First-principles data

Q: What does PBE give for LiNi₆AsP₃ [P6̄m2, No. 187]?
A: The net moment is 0.00 μB/atom.

Q: What does PBEsol give for Ga₃Al₂Sb₅ [R3m, No. 160] (+1.5% uniaxial strain along [1-100])?
A: The energy relative to the unstrained cell is 1.498 meV/atom and the uniaxial stress, positive in tension is 1.172 GPa.